ordered Hf₀.₂₅Ti₀.₇₅(110) slab in P4/mmm, no. 123, 6.4 Å film by LDA → work function φ 3.47 eV
D019 Mg₀.₂₅Cd₀.₇₅(0001) slab, 12.6 Å film by r2SCAN → work function φ 4.09 eV
VTaC₂, film, in (112̄0) orientation,, about 9 Å thick ({110} on the underlying cubic axes), with Hf for the outermost V by PBEsol → work function φ 3.79 eV
W3GeSi5 in Imm2, (010) surface, 19.5 Å film by PBEsol → work function φ 4.97 eV